Computed values

We ran HSE06 at r2SCAN's lattice on a pair made of a vacant oxygen site and a hydrogen interstitial defect in monoclinic hafnium oxide (No. 14) (charge +1, at a 3-fold site of O, C1 symmetry, local vibrational mode: the 2nd highest of 2) (remark: the H fills the vacancy) and found that its harmonic frequency is 1113 cm-1.